DFT results

1. TiN (space group Fm-3m), Rh migration by the vacancy mechanism, on N's site, paired with a vacancy of N: DFT (r2SCAN) m_Rh, lowest-energy state 0 Bohr magnetons, relaxation volume in the lowest-energy state 13.2 Å³, shortest Rh–Ti interatomic distance in the most stable configuration 2.32 Å